Simulation summary

When Ba$_2$Pt$_4$SnBi$_3$ (#115) is calculated with r2SCAN+rVV10, the average partial charge on barium by Bader partitioning is 1.31 e, the average partial charge on platinum by Bader partitioning is -1.02 e, the average partial charge on tin by Bader partitioning is 0.45 e and the average partial charge on bismuth by Bader partitioning is 0.34 e.

When Tl$_2$SrTe$_2$ (#166) is calculated with r2SCAN shifted to the HSE06 gap + SOC, the calculated absorption onset energy minus bandgap is 0.25 eV, the direct optical absorption onset E$_{onset}$ at 10 μm⁻¹ is 2.27 eV, the direct absorption coefficient at 589 nm is 6.6 per μm and the theoretical maximum power conversion efficiency of a 0.5 μm thick solar cell from direct absorption is 25.4 %.

We ran DFT (r2SCAN) on Ni$_2$Rh$_9$Cu (#123) and found that its ΔE$_f$ is 0.04 eV atom⁻¹.

We ran r2SCAN+rVV10 shifted to the HSE06 gap on Cs$_3$B$_3$Se$_{10}$ (#2) and found that its 589 nm refractive index along an indicatrix axis inclined at 10° to a is 2.18, its refractive index (589 nm, 26° from c) is 2.21 and its index of refraction at 42° to the b-axis for a wavelength of 589 nm is 2.70.

When YAu$_4$Zn (#12) is calculated with DFT (r2SCAN), the color coordinate L* is 84, the a* value is 0.00, the CIE b* is 13 and the C* is 13.

We ran hybrid DFT (HSE06) on RbH$_2$BrF$_8$ (#12) and found that its calculated energy band gap is 5.06 eV.

We ran r2SCAN+rVV10 on TiTe2 (R-3m) and found that its interband ε$_2$ averaged over 800–2500 nm is 19.

When PdAsO4 (Cm) is calculated with DFT (r2SCAN), the net magnetic moment μ is 0.00 Bohr magnetons per atom.

When vanadium tetrafluoride (#65) is calculated with r2SCAN+U+rVV10, the CBM effective mass is 20.00 m0.

When zirconium monoarsenide (#160) is calculated with DFT (r2SCAN), the imaginary part of the dielectric constant due to interband transitions at 3 eV is 16 and the imaginary part of the dielectric constant due to interband transitions at 5 eV is 9.6.

We ran hybrid DFT (HSE06) on BaSrLaWO6 (P-1) and found that its calculated direct band gap is 1.26 eV.

When NaPdF$_4$ (#14) is calculated with DFT (r2SCAN), the volume per atom is 13.6 Å³ per atom.

When KRuIrO6 (P312) is calculated with DFT (r2SCAN), the Ru-site μ$_{spin}$ magnitude (incl. SOC) is 1.14 Bohr magnetons, the Ir-site μ$_{spin}$ magnitude (incl. SOC) is 0.75 Bohr magnetons and the total spin magnetic moment with spin-orbit coupling is 0.19 μB per formula unit.

We ran DFT (r2SCAN) on Ti$_{12}$CoGa$_3$ (#25) and found that its minimum titanium–cobalt bond distance d$_{min}$ is 2.62 Å, its Ti–Ti nearest-neighbor distance is 2.67 Å and its minimum titanium–gallium bond distance d$_{min}$ is 2.82 Å.

When Mg$_2$PdIn$_8$ (#123) is calculated with DFT (r2SCAN), the unscreened Drude plasma frequency ħω_p is 6.99 eV, the smallest eigenvalue of the unscreened plasma frequency tensor is 6.03 eV, the lowest volume plasmon energy E$_p$ is 11.55 eV, the localized surface plasmon resonance quality factor −ε$_1$/ε$_2$ at 633 nm is 1.8, the solar absorptance α$_s$ (opaque) is 14 % and the visible light transmission (VLT) through a 10 nm film is 15 %.

When trigonal Ga2Zn2YLa (P-3m1, #164) is calculated with DFT (r2SCAN), the calculated energy band gap is 0.00 eV.